* Ta₆MnAl (Pm-3): r²SCAN mean spins by Hirshfeld partitioning (Mn) 2.83 μB
* NbCoNiPt (Pmmm): r²SCAN (remark: The state that began with all its spins parallel has lost its moments, and lies 31 meV per spin above this order in r2SCAN, which is far less than parallel spins do in the model. So its spins don't follow the model, and none of these values can be relied on) mean spins by Hirshfeld partitioning (Co) 1.15 μB